formula, space group, system, functional, remark, result
F, "Fmmm, orthorhombic", at 2 gigapascals, DFT-LDA, -, hole conductivity effective mass (directional harmonic mean) 1.372 m0
GeMgO3, "Pbca, orthorhombic", "(001) biaxial strain, ε = -1.5%", r2SCAN+D3(BJ)-ATM, -, hole conductivity effective mass (directional harmonic mean) 6.378 m0; strain energy per atom 3.678 meV/atom; ⟨σ_∥⟩ (tension positive) -3.550 GPa
CAl4Cl6O, R3m, -, optB86b-vdW, doubtful, hole conductivity effective mass (directional harmonic mean) 1.496 m0
Ca4Hf3O10, I4/mmm, -, mBJ, -, hole conductivity effective mass (directional harmonic mean) 1.769 m0
ordered MgCu2Si0.5Ge0.5S3Se, "Cm, monoclinic", -, OFR2, -, hole conductivity effective mass (directional harmonic mean) 0.525 m0
ordered Mg0.5Cd0.5MoO4, "P2, monoclinic", -, r2SCAN+rVV10, doubtful, hole conductivity effective mass (directional harmonic mean) 3.209 m0
C5H4N2S2, "P21/m, monoclinic", -, r2SCAN+D3(BJ), doubtful, hole conductivity effective mass (directional harmonic mean) 3.474 m0
CSe2, "P42/mnm, tetragonal", at 0.5 gigapascals, HSE06+D3, doubtful, hole conductivity effective mass (directional harmonic mean) 0.698 m0
MgZn2Cl6, C2/m, -, HSE06 hybrid DFT, doubtful, hole conductivity effective mass (directional harmonic mean) 1.415 m0
BaAs2O4, R-3m, -, rev-vdW-DF2, -, hole conductivity effective mass (directional harmonic mean) 0.880 m0
C3H5N9, "P-1, triclinic", at 1.5 gigapascals, r2SCAN+D3(BJ)-ATM, doubtful, hole conductivity effective mass (directional harmonic mean) 4.786 m0
MgPb4SSe4, I4/m, +1% biaxial strain in the (001) plane, DFT (PBEsol), -, hole conductivity effective mass (directional harmonic mean) 0.180 m0; strain energy per atom 2.165 meV/atom; ⟨σ_∥⟩ (tension positive) 1.383 GPa